Simulation summary

| Formula | Space group | Theory | Result |
|---|---|---|---|
| PrLuO3 perovskite | - | r²SCAN | shear modulus 75.9 GPa; Young's modulus 196 GPa; Poisson ratio 0.29; calculated density 8.37 g/cm^3; B 156 GPa; universal anisotropy 0.08 |
| KNa2AuS2 | Pnnm | r2SCAN+rVV10 | energy above hull (E_hull) 28 meV atom⁻¹; cohesion energy 3.23 eV/atom; calculated density 4.08 g/cm^3; DFT+SOC formation energy -1.028 eV/atom |
| La3PdCu2In3 | P-62m | r²SCAN | electronic DOS at the Fermi energy 0.59 per eV per atom |
| FrLiMnS2 | I-4m2 | r2SCAN+rVV10 | absolute local spin moment on Mn including SOC 4.09 Bohr magnetons |
| LaEuZr2O7 | Imma | r2SCAN shifted to the HSE06 gap | index of refraction along a at a wavelength of 589 nm 2.04; index of refraction for b-polarized light (589 nm) 2.03; refractive index n in the crystallographic c direction at λ = 589 nm 2.03 |
| ScPd4Au3 | I4/mmm | r²SCAN | ρλ along the worst axis 25.3 ×10⁻¹⁶ Ω m² |
| Mg6Cu2Ag | Immm | r²SCAN | interband ε2 at 0.5 eV 149; interband ε2 at 0.75 eV 109; interband ε2 at 1 eV 70; interband ε2 at 1.25 eV 41; interband ε2 at 1.5 eV 26; interband ε2 at 2 eV 12 |
| NaAlP | C2/m | r²SCAN | size of the Al NMR quadrupolar coupling CQ 8.57 MHz; highest NQR transition frequency for Al 2.51 MHz; Vzz(P) -1.08 ×10²¹ V/m²; P quadrupolar asymmetry parameter ηQ 0.37 |
| Ni2IrSe4 | Imma | r²SCAN | volume 18.4 A^3/atom |
| NbVMn2 | Pmma | r²SCAN | average interband ε₂ between 800 and 2500 nm 31 |
| Rb3Y2ZrS6 | C2/m | r2SCAN+rVV10 | electronic DOS at the Fermi energy 0.39 per eV per atom |
| FeGeOTe | P212121 | HSE06 | calculated E_gap 0.18 eV |
| HgScTc2O8 | P-3m1 | HSE06 | calculated E_gap 0.00 eV |
| ScZn2Ge | P4/mmm | r²SCAN | real part ε1 of the complex permittivity for 633 nm light -3.8; Im(ε) at 633 nm 37 |
| HfZrMoPt | F-43m | r²SCAN | reflectance at 450 nm 50 %; reflectance at 550 nm 54 %; reflectance at 633 nm 59 %; reflectance at 650 nm 59 % |
| Sr4In2N | I41/amd | r²SCAN | Vzz(In) -5.91 ×10²¹ V/m²; In quadrupolar asymmetry parameter ηQ 0.35; size of the In NMR quadrupolar coupling CQ 110 MHz; highest NQR transition frequency for In 18.2 MHz; Vzz(N) -0.67 ×10²¹ V/m²; N quadrupolar asymmetry parameter ηQ 0.00 |
| MgTi4S8 | C2/m | r²SCAN | volume 19.3 A^3/atom |
| Ca2Rh5InGe2 | P4/mbm | r²SCAN | plasma frequency 3.51 eV; RMS Fermi velocity 4.72 ×10⁵ m/s; resistivity–mean free path product (ρλ) 19.7 ×10⁻¹⁶ Ω m²; minimum plasma frequency 2.29 eV; largest principal value of ωp 5.14 eV; ρ0λ along the best axis 9.23 ×10⁻¹⁶ Ω m² |
| Na4NdHo3Te8 | R-3m | r2SCAN+rVV10 | m*_DOS (electrons) 1.1 m₀; 300 K effective density of conduction-band states NC 2.9e+19 cm^-3; gap to the next-higher conduction band 0.00 eV; effective hole mass 0.52 m₀; m*_DOS,h 1.1 m₀; effective valence band density of states (300 K) 2.7e+19 cm^-3 |
| C7H6AgF3N4O3S | P21 | r2SCAN+rVV10 | F 2p orbital occupancy per atom 5.1; occupied F 2p band centre relative to the VBM -6.97 eV |
| Ra3Co2H12 | P-3m1 | r²SCAN | Co–H nearest-neighbor distance 1.53 Å; Ra–H nearest-neighbor distance 2.77 Å |
| SrMgPdZn | R3m | r²SCAN | Vzz(Sr) -6.38 ×10²¹ V/m²; Sr quadrupolar asymmetry parameter ηQ 0.00; size of the Sr NMR quadrupolar coupling CQ 47.1 MHz; highest NQR transition frequency for Sr 7.85 MHz; Vzz(Mg) 2.78 ×10²¹ V/m²; Mg quadrupolar asymmetry parameter ηQ 0.00 |
| TiTaMnRu | F-43m | r²SCAN | Ti 3d orbital occupancy per atom 2.8; mean energy of the filled titanium 3d states measured from the Fermi level -2.48 eV; Ta 5d orbital occupancy per atom 3.9; mean energy of the filled tantalum 5d states measured from the Fermi level -3.05 eV; Mn 3d orbital occupancy per atom 6.0; mean energy of the filled manganese 3d states measured from the Fermi level -1.68 eV |
| LaAg2CuF8 | P-1 | r²SCAN | shear modulus 20.1 GPa; Young's modulus 54.9 GPa; Poisson ratio 0.37; calculated density 5.44 g/cm^3; B 68.1 GPa; universal anisotropy 0.61 |
| AuRhF6 | R-3 | r²SCAN | elastic modulus c11 66.7 GPa; elastic modulus c12 23.3 GPa; elastic modulus c13 40.0 GPa; elastic modulus c33 76.9 GPa; elastic modulus c44 35.2 GPa; elastic modulus c14 -15.4 GPa |
| demicheleite-(I) (BiSI) | - | r2SCAN shifted to the HSE06 gap with spin–orbit coupling | zero-frequency electronic refractive index 3.16; high-frequency dielectric constant 10.0; index of refraction at 589 nm 3.95; long-wavelength birefringence 0.511; Δn at 589 nm 0.897; direct absorption onset at α = 1 μm⁻¹ 1.74 eV |
| TiTaNb2 | P4/mmm | r²SCAN | λ at the reflectance dip 540 nm; reflectivity at the dip wavelength 44 % |
| K3VO3Se | P21/m | r²SCAN | m*_DOS (electrons) 9.2 m₀; 300 K effective density of conduction-band states NC 7e+20 cm^-3; gap to the next-higher conduction band 0.00 eV; effective hole mass 11 m₀; m*_DOS,h 12 m₀; effective valence band density of states (300 K) 1e+21 cm^-3 |
| TlHgPuCl6 | P-31c | r2SCAN+U | calculated E_gap 1.96 eV |
| CsNpF5 | C2/c | HSE06 | calculated minimum direct band gap 4.11 eV |
| Bi4Po3Se3 | Cm | r2SCAN+rVV10 | volume 32.9 A^3/atom |
| AgBi(CO3)2 | C2/c | r2SCAN with spin–orbit coupling | r2SCAN+SOC band gap 2.72 eV |